DFT results

As2S3 [I213] / r2SCAN+rVV10 / hole effective mass in the lightest direction 3.25 m_0 / maximum eigenvalue of the hole effective-mass tensor 3.25 m_0 / energy separation between the VBM and the opposite-spin valence band edge 0.00 eV / splitting between the top two valence bands at the VBM 0.15 eV
orthorhombic ordered In₀.₅Al₀.₅N [Pna2₁] / HSE06 / computed energy band gap 2.81 eV; vs experimental value: In0.5Al0.5N (alloy, wurtzite, P63mc): optical gap 2.56 eV (film, sputtered on sapphire, degenerate n-type 10^20-10^21 cm-3, Burstein-Moss shifted)
rhombohedral HfGeSe₃ [R-3] / a fit to the RPA's screening (on r2SCAN's bands) / range-separation parameter 1.22 Å⁻¹
monoclinic Mo₃Nb₂O₁₄ (010) surface [Cm] / r2SCAN+rVV10 / VBM depth below vacuum (semi-local functional) 8.68 eV / electron affinity (semilocal DFT) 6.53 eV
triclinic Al₈Hg₆PbTe₂₀ [P1] / r2SCAN+rVV10 / ρ_calc 6.06 g/cm³ / signed distance to the hull of all other phases (positive above) 31 meV atom⁻¹ / cohesive energy 2.88 eV atom⁻¹
TiNb3S6 [Pm] / r2SCAN+rVV10 / modulus of elasticity in shear 51 GPa / tensile modulus 129 GPa
tetragonal SnMg₂S₄ [P4₁22] / HSE06 / computed energy band gap 2.46 eV; vs experimental value: SnMg2S4 (orthorhombic, Pnma): band gap 2.05 eV (approximate)
monoclinic TiGe₃Si₈N₁₆ [Pm] / HSE06 / mean atomic volume 11.1 A^3/atom
KNa7Ba4Mg4(PO4)8 [P1] / HSE06 / computed energy band gap 7.02 eV
hexagonal PtEr [P6₃/mmc] / r²SCAN / mean atomic volume 22.6 A^3/atom
Pd2Al2Ge [P-3m1] / r²SCAN / net magnetization 0.00 μ_B/atom
cubic Sc₄Si₃ [I-43d] / r²SCAN / ΔEf -0.77 eV atom⁻¹